At the DFT-PBE level, Ag5CuIn2 in Pmm2, No. 25 shows a density of states within about 0.2 eV of the Fermi level of 0.320 states/eV per atom. At the TPSS level, TiIrO4 in Cmmm, No. 65 (+2% strain applied along the [001] axis) shows a density of states within about 0.2 eV of the Fermi level of 0.375 states/eV per atom. According to DFT (LDA), FeMnCdPb in P4mm, No. 99 (under an applied pressure of 1.5 GPa) has a density of states within about 0.2 eV of the Fermi level of 0.863 states/eV per atom, a mean Fermi velocity of 2.632 10⁵ m/s, a spin polarisation near the Fermi level of -65.73 % and a largest spin moment on one atom of 3.817 μB. At the DFT-PBEsol level, PbSiCSn in P3m1, No. 156 (remark: doubtful) shows a density of states within about 0.2 eV of the Fermi level of 0.312 states/eV per atom.